With PBEsol (partly with r2SCAN force constants) + T-matrix and Boltzmann transport, we obtain for carbon-site scandium (Sc_C) in 4H-SiC (4H, h-site C, charge +3, 2 unpaired electrons, Sc off-site, interstitial-plus-vacancy-like, no free-carrier scattering, 1×10²⁰ cm⁻³) (remark: the same calculation in r2SCAN missed its lab check on dopants that give free carriers; the defect's scattering is probably a little low; leaves out scattering by the defect's spin or reorientation; from a small supercell, whose images affect the defect strongly) a 300 K lattice thermal conductivity k⊥c of 134 W/mK and a lattice thermal conductivity along the c axis at room temperature of 122 W/mK.
Calculations on indium-site vanadium in InN (charge state +2, free-carrier scattering neglected, defect concentration 1 × 10²⁰ cm⁻³) with HSE06 (partly with r2SCAN force constants) + T-matrix and Boltzmann transport (remark: the same calculation in r2SCAN missed its lab check on dopants that give free carriers; the defect's scattering is probably a little low; the change in the bonds probably reaches beyond the atoms calculated; from a small supercell, whose images affect the defect strongly) yield a 300 K lattice thermal conductivity k⊥c of 62.9 W/mK and a lattice thermal conductivity along the c axis at room temperature of 65.5 W/mK.
With PBEsol (partly with r2SCAN force constants) + T-matrix and Boltzmann transport, we obtain for the carbon interstitial (C_i) in β-Ga2O3 (q = +4, without phonon-carrier scattering, orientational average) (remark: the same calculation in r2SCAN missed its lab check on dopants that give free carriers; the defect's scattering is probably a little low; rough, as a distortion around the defect is nearly unstable) a phononic thermal conductivity at room temperature with 1 × 10¹⁷ defects per cubic centimeter of 16.9 W/mK, a phonon thermal conductivity at room temperature and a defect density of 1 × 10¹⁸ cm⁻³ of 16.7 W/mK, a κL at room temperature with 1 × 10¹⁹ defects/cm³ of 14.8 W/mK, a lattice contribution to the thermal conductivity at room temperature with 1 × 10²⁰ defects per cm³ of 8.74 W/mK and a lattice part of the thermal conductivity at room temperature with 1 × 10²¹ defects per cm³ of 3.32 W/mK.
With PBEsol (partly with r2SCAN force constants) + T-matrix and Boltzmann transport, we obtain for oxygen-site arsenic (As_O) in wurtzite BeO (space group P63mc) (charge q = 0, spin moment 1 μB, orientationally averaged) (remark: the same calculation in r2SCAN missed its lab check; leaves out scattering by the defect's spin or reorientation; from a small supercell, whose images affect the defect strongly; rough, as an atom is too loosely held to be harmonic) a phononic thermal conductivity at room temperature with 1 × 10¹⁷ defects per cubic centimeter of 369 W/mK, a phonon thermal conductivity at room temperature and a defect density of 1 × 10¹⁸ cm⁻³ of 354 W/mK, a κL at room temperature with 1 × 10¹⁹ defects/cm³ of 275 W/mK, a lattice contribution to the thermal conductivity at room temperature with 1 × 10²⁰ defects per cm³ of 105 W/mK and a lattice part of the thermal conductivity at room temperature with 1 × 10²¹ defects per cm³ of 19.5 W/mK.
With PBEsol (partly with r2SCAN force constants) + T-matrix and Boltzmann transport, we obtain for the iron interstitial (Fe_i) in diamond (C) (defects of charge +2, ignoring scattering from mobile carriers) (remark: the same calculation in r2SCAN missed its lab check on dopants that give free carriers; from a small supercell, whose images affect the defect strongly) a phononic thermal conductivity at room temperature with 1 × 10¹⁷ defects per cubic centimeter of 2280 W/mK, a phonon thermal conductivity at room temperature and a defect density of 1 × 10¹⁸ cm⁻³ of 2030 W/mK, a κL at room temperature with 1 × 10¹⁹ defects/cm³ of 1150 W/mK and a lattice contribution to the thermal conductivity at room temperature with 1 × 10²⁰ defects per cm³ of 353 W/mK.
With PBEsol (partly with r2SCAN force constants) + T-matrix and Boltzmann transport, we obtain for the hydrogen interstitial (H_i) in ZnTe (charge state -1, free-carrier scattering neglected, defect concentration 1 × 10²⁰ cm⁻³) (remark: the same calculation in r2SCAN missed its lab check on dopants that give free carriers; the defect's scattering is probably a little low; rough, as an atom is too loosely held to be harmonic) a lattice thermal conductivity κL at room temperature with the defect modeled as a massless force-constant perturbation of 7.54 W/mK.
With r2SCAN + T-matrix and Boltzmann transport, we obtain for gallium-site sodium (Na_Ga) in GaN (defects with charge +1 and 3 unpaired electrons, no phonon scattering by free carriers, mean over crystal directions) (remark: this method missed its lab check on dopants that give free carriers; the defect's scattering is probably a little low; leaves out scattering by the defect's spin or reorientation; the change in the bonds probably reaches beyond the atoms calculated; rough, as it's largely extrapolated to long waves; sensitive to a small gap between the defect's levels) a lattice part of the thermal conductivity at room temperature with 1 × 10²¹ defects per cm³ of 25.1 W/mK.
With r2SCAN + T-matrix and Boltzmann transport, we obtain for indium-site lead (Pb_In) in InAs (charge state +1, free-carrier scattering neglected, defect concentration 1 × 10²⁰ cm⁻³) (remark: this method missed its lab check on dopants that give free carriers; the defect's scattering is probably a little low; the host's gap nearly or wholly closes in this functional) a κL (300 K, defect IFC perturbation only) of 22.6 W/mK.
With HSE06 (partly with r2SCAN force constants) + T-matrix and Boltzmann transport, we obtain for magnesium-site antimony (Sb_Mg) in MgO (charge state -1, free-carrier scattering neglected, defect concentration 1 × 10²⁰ cm⁻³) (remark: the same calculation in r2SCAN missed its lab check on dopants that give free carriers; the defect's scattering is probably a little low; may not be converged in the phonon mesh) a lattice thermal conductivity κL at room temperature for a boundary mean free path of 20 nm of 13.4 W/mK, a lattice thermal conductivity κL at room temperature for a boundary mean free path of 100 nm of 17.9 W/mK and a lattice thermal conductivity κL at room temperature for a boundary mean free path of 1000 nm of 20.4 W/mK.
With PBEsol (partly with r2SCAN force constants) + T-matrix and Boltzmann transport, we obtain for zinc-site silver (Ag_Zn) in rhombohedral GaInZnO4 (space group R3m) (ordered cell, q = +1, no phonon-electron scattering, isotropic average) (remark: the same calculation in r2SCAN missed its lab check on dopants that give free carriers; the defect's scattering is probably a little low; the real, disordered material conducts heat much less well) a phononic thermal conductivity at room temperature with 1 × 10¹⁷ defects per cubic centimeter of 22.7 W/mK, a phonon thermal conductivity at room temperature and a defect density of 1 × 10¹⁸ cm⁻³ of 22.6 W/mK, a κL at room temperature with 1 × 10¹⁹ defects/cm³ of 21.6 W/mK, a lattice contribution to the thermal conductivity at room temperature with 1 × 10²⁰ defects per cm³ of 17.6 W/mK and a lattice part of the thermal conductivity at room temperature with 1 × 10²¹ defects per cm³ of 10.4 W/mK.
Calculations on boron-site nickel (Ni_B) in zinc-blende BP (space group F-43m) (defects of charge +1, ignoring scattering from mobile carriers) with r2SCAN + T-matrix and Boltzmann transport (remark: this method missed its lab check on dopants that give free carriers; rough, as its electronic state depends on the k-points) yield a phononic thermal conductivity at room temperature with 1 × 10¹⁷ defects per cubic centimeter of 463 W/mK, a phonon thermal conductivity at room temperature and a defect density of 1 × 10¹⁸ cm⁻³ of 408 W/mK, a κL at room temperature with 1 × 10¹⁹ defects/cm³ of 269 W/mK and a lattice contribution to the thermal conductivity at room temperature with 1 × 10²⁰ defects per cm³ of 109 W/mK.
Calculations on aluminum-site tantalum (Ta_Al) in α-Al2O3 (neutral charge state, spin moment 2 μB, defect density 1×10²⁰ cm⁻³) with r2SCAN + T-matrix and Boltzmann transport (remark: this method missed its lab check; leaves out scattering by the defect's spin or reorientation; may not be converged in the phonon mesh) yield a 300 K lattice thermal conductivity k⊥c of 24.0 W/mK and a lattice thermal conductivity along the c axis at room temperature of 24.7 W/mK.
With HSE06 (partly with r2SCAN force constants) + T-matrix and Boltzmann transport, we obtain for oxygen-site arsenic (As_O) in bixbyite In2O3 (space group Ia-3) (1×10²⁰ cm⁻³ defects in the +3 charge state, As displaced on relaxation into an interstitial–vacancy-like pair, without phonon–carrier scattering) (remark: the same calculation in r2SCAN missed its lab check on dopants that give free carriers; the defect's scattering is probably a little low) a lattice thermal conductivity κL at room temperature for a boundary mean free path of 20 nm of 2.75 W/mK, a lattice thermal conductivity κL at room temperature for a boundary mean free path of 100 nm of 3.71 W/mK and a lattice thermal conductivity κL at room temperature for a boundary mean free path of 1000 nm of 5.48 W/mK.